Computed values

| compound | symmetry | system | functional | remark | result | expt. |
|---|---|---|---|---|---|---|
| orthorhombic calcium carbonate | #40 | - | PBE | doubtful | electron effective mass 2.04 m_e | - |
| β-tin-type indium monoantimonide | #119 | - | PET-OMat-S (machine-learned potential) | - | formation energy -0.01 eV/atom | InSb (zincblende, F-43m): formation enthalpy -30.5 kJ/mol, or -0.158 eV/atom (300 K) |
| monoclinic ZrSi₂O₆ | #5 | -1% uniaxial strain along [100] | PBE | - | longest distance from Si to its first shell of neighbours 1.641 Å; mean transverse strain 0.334 % | - |
| trigonal Co₇Ir₃ | #156 | +0.5% biaxial strain in the (0001) plane | PBEsol | - | lattice constant a 2.613 Å; lattice constant c 20.09 Å; density 13.83 g/cm³; mean distance to the nearest neighbour 2.477 Å; shortest distance from Co to its first shell of neighbours 2.421 Å; longest distance from Co to its first shell of neighbours 2.613 Å | - |
| cadmium diiodide | - | isolated sheet, -1% biaxial strain in its plane | r²SCAN | - | ionization potential 6.62 eV | - |
| monoclinic Al₅InP₆ | #8 | - | rSCAN | - | hole mass (harmonic mean over directions) 0.433 m_e | - |
| NbAg3 | Pm-3m | - | LDA | - | density of states within about 0.2 eV of the Fermi level 2.124 states/eV per atom; mean Fermi velocity 1.805 10⁵ m/s | - |
| tetragonal Zn₂MnLa | #123 | on the lattice of LaMnAu2 | LDA (VWN) | - | calculated band gap 0.00 eV | - |
| orthorhombic GeSi₂N₄ | #74 | -1.6% biaxial strain in the (001) plane | PBEsol | - | longest distance from Ge to its first shell of neighbours 1.991 Å; strain normal to the (001) plane 1.196 % | - |
| Mo2S3Te | P3m1 | +3% uniaxial strain along [0001] | PBE+D3(BJ) | - | volume 19.3 Å³/atom | - |
| monoclinic PtTaTe₄ | #10 | - | optB88-vdW | - | volume 29.2 Å³/atom | - |
| monoclinic Zn₅MgS₆ | #8 | - | PBE | - | lattice constant a 14.36 Å; lattice constant b 3.876 Å; lattice constant c 9.243 Å; density 3.640 g/cm³; mean distance to the nearest neighbour 2.362 Å; β of the conventional cell 105.5 ° | - |